DFT results

8H hexagonal perovskite TaCrBa2O6 by DFT-r2SCAN => formation energy per atom -3.1 eV per atom
InTa3 [P4/mmm] by DFT-r2SCAN => formation energy per atom 0.0 eV per atom